DFT results

the HgGa₄As₄S (11-20) surface (R3m) (8.0 Å film) was studied in AM05, where its electron affinity χ equals 3.69 eV.

The (010) surface of GaAlAsSb (Pmm2) (18.8 Å film) was studied in TASK, where its electron affinity χ equals 3.59 eV.

the scheelite scandium vanadate (1 0 1) surface (13.2 Å film) was studied in DFT-PBEsol, where its electron affinity χ equals 4.05 eV.

Within DFT-PBEsol, the MgPb₂Sn₂Se₅ (0 1 0) surface (Imm2) (12.0 Å film) is found to have an electron affinity χ of 3.62 eV.

An ultrathin sheet of LaH₂I (P-3m1) (1 layer) was studied in N12-SX, where its electron affinity χ equals 3.17 eV.

the ordered GaP₀.₂Sb₀.₈ (1 0 0) surface (Imm2) (4.2 Å film) was studied in DFT (LDA), where its electron affinity χ equals 4.12 eV.

the CsNa₂Bi (1 1 0) surface (Fm-3m) (8.6 Å film) was studied in DFT-HSE06, where its electron affinity χ equals 2.85 eV.

Within DFT (LDA), the (10-10) surface of Sr2MgS3 (P-3m1) (10.5 Å film) is found to have an electron affinity χ of 2.98 eV.

Within HSEsol, the BaMg₂S₃ (0 1 0) surface (Immm) (10.3 Å film) is found to have an electron affinity χ of 2.58 eV.

the Pb₄GeTe₅ (1 1 0) surface (I4) (21.3 Å film) was studied in DFT-HSE06, where its electron affinity χ equals 3.30 eV.

An ultrathin sheet of ordered GaTe₀.₅S₀.₅ was studied in DFT-PBEsol, where its electron affinity χ equals 4.18 eV.

the RaMg₂S₃ (0 1 0) surface (Immm) (10.4 Å film) was studied in HLE16, where its electron affinity χ equals 2.38 eV.

The (100) surface of Ca2ZnO3 (Cmc21) (11.2 Å film) was studied in DFT (LDA), where its electron affinity χ equals 1.55 eV.

Within DFT-HSE06, the (11-20) surface of Sr2AgO2Br (R-3m) (8.0 Å film) is found to have an electron affinity χ of 1.46 eV.

Within DFT-r2SCAN, the In₅GaSb₆ (1 0 0) surface (C2) (20.5 Å film) is found to have an electron affinity χ of 4.13 eV.

Within DFT-PBEsol, a Co-on-Mn substitution (CoMn) in a sheet of Ca₂MnI₆ (1 in 4) is found to have an electron affinity χ of 5.47 eV.

the ordered Sn₀.₅Ge₀.₂₅Si₀.₂₅ (10-10) surface (P-3m1) (7.3 Å film, hydrogen-capped) was studied in DFT-HSE06 (remark: doubtful), where its electron affinity χ equals 4.01 eV.

Within DFT-r2SCAN, the (010) surface of ScBiSe3 (P21/m) (7.9 Å film) is found to have an electron affinity χ of 4.15 eV.

The (1 1 0) facet of La₂Se₃ (lanthanum(III) selenide) (P2₁/m) (11.3 Å film) was studied in OFR2, where its electron affinity χ equals 4.07 eV.

An ultrathin sheet of LiCrBr₄ (P2/m) (1 layer) was studied in r²SCAN+rVV10, where its electron affinity χ equals 5.36 eV.

The (100) surface of Ba5SSe4 (Immm) (6.9 Å film) was studied in HISS, where its electron affinity χ equals 2.06 eV.

The (11-20) facet of LiO (lithium peroxide) (P-6m2) (6.2 Å film) was studied in r²SCAN+D4, where its electron affinity χ equals 1.84 eV.

Within SOGGA, the (10-10) surface of ScAgTe2 (P-3m1) (10.8 Å film) is found to have an electron affinity χ of 4.56 eV.

Within optB88-vdW, an ultrathin sheet of Sn₂PtS₆ (C2/m) (2 layers) is found to have an electron affinity χ of 4.92 eV.

The (100) surface of MgCdS2 (Pna21) (3.5 Å film) was studied in DFT-r2SCAN, where its electron affinity χ equals 3.03 eV.

Within DFT-r2SCAN, an ultrathin sheet of ZrSe₂Cl₂ is found to have an electron affinity χ of 4.38 eV.

the In₂TeS₄ (1 0 0) surface (I4/m) (7.3 Å film) was studied in WC, where its electron affinity χ equals 3.99 eV.

The (1 0 1) facet of FeIn₂Se₄ (iron indium selenide) (I-42m) (5.1 Å film) was studied in r²SCAN+rVV10, where its electron affinity χ equals 4.61 eV.

the KAuCl₂ (1 0 0) surface (C2/m) (12.2 Å film) was studied in DFT-PBEsol, where its electron affinity χ equals 2.71 eV.

the HfTi₂SiO₈ (1 0 0) surface (Imm2) (9.6 Å film) was studied in N12-SX, where its electron affinity χ equals 5.62 eV.

the Cu₂ZrS₃ (1 1 0) surface (C2/m) (10.9 Å film) was studied in DFT-PBEsol, where its electron affinity χ equals 4.73 eV.

Within DFT-PBEsol, the CsBi₂F₇ (1 0 0) surface (Cmmm) (14.5 Å film) is found to have an electron affinity χ of 3.06 eV.